First-principles data

* ordered Sn$_{0.1875}$Si$_{0.3125}$Ge$_{0.5}$ (space group Pmm2, #25), Ga-for-Si substitution (GaSi) (site 3 of 4), 1 of 10 replaced: LAK (remark: doubtful: it includes the strain energy of another functional's geometry) substitution energy -0.20 eV
* ordered W$_{0.5}$Mo$_{0.5}$OS (space group P$\bar{6}$m2, #187), In-for-Mo substitution (InMo), ε$_{biaxial}$ = -1%, strain plane (0001) in the ordered-cell basis, doping level 1/4: PET-MAD-S 1.6 (machine-learned potential) (remark: doubtful: it includes the strain energy of another functional's geometry) substitution energy 3.79 eV
* Ta2WMoN4 (space group P-6m2), Pb substituting for W, 1 in 4: GGA-PBE substitution energy 6.41 eV
* hexagonal close-packed osmium, substitutional Co atom (CoOs), 1 of 36 replaced: r²SCAN substitution energy 0.68 eV
* ordered In$_{0.6}$Ga$_{0.4}$P$_{0.8}$As$_{0.2}$ (space group Cm, #8), Te-for-P substitution (TeP) (site 2 of 4), 1 of 12 replaced: GGA-PBE (remark: doubtful) substitution energy 0.30 eV
* WReO6 (space group Pmma), F substituting for O (site 5 of 5), 1 in 24: GGA-PBEsol (remark: doubtful) substitution energy -1.37 eV
* KH2PO3Te (space group Cm), As substituting for P, 1 in 4: r²SCAN (remark: doubtful) substitution energy 2.57 eV
* Ga$_5$InN$_6$ (space group R3, #146), Ni-for-Ga substitution (NiGa) (site 3 of 3), 1 of 10 replaced: RPBE (remark: doubtful: it includes the strain energy of another functional's geometry) substitution energy 2.86 eV
* CaMg7Si4 (space group P-43m), Al substituting for Mg (site 1 of 3), 1 in 14: r²SCAN (remark: doubtful: it includes the strain energy of another functional's geometry) substitution energy 0.81 eV
* B$_2$Al$_3$P$_4$As (space group R3m, #160), Si-for-P substitution (SiP) (site 2 of 4), 1 of 16 replaced: MACE-MPA-0 (machine-learned potential) substitution energy 0.62 eV
* PtTe (space group R-3m), In substituting for Pt, 1 in 14: GGA-PBEsol (remark: doubtful) substitution energy 0.77 eV
* TiWAl6 (space group C2/m), Ga substituting for Al (next to 8 Al, 2 Ti and 2 W), 1 in 18: GGA-PBEsol substitution energy 0.01 eV
* SrAg2 (space group Imma), Zr substituting for Sr, 1 in 8: GGA-PBEsol substitution energy 1.99 eV
* WZr$_4$C$_5$ (space group R$\bar{3}$m, #166), Hf-for-Zr substitution (HfZr) (site 1 of 2), 1 of 16 replaced: PET-OMat-S (machine-learned potential) substitution energy -0.17 eV
* ordered In$_{0.5}$Al$_{0.5}$P$_{0.5}$As$_{0.5}$ (space group P3m1, #156), C-for-As substitution (CAs), 1 of 9 replaced: PBE+D3(BJ) (remark: doubtful: it includes the strain energy of another functional's geometry) substitution energy 1.98 eV
* ordered GaTe$_{0.75}$Se$_{0.25}$ (space group P3m1, #156), Sb-for-Te substitution (SbTe) (site 2 of 3), 1 of 12 replaced: LDA (remark: doubtful: it includes the strain energy of another functional's geometry) substitution energy 0.99 eV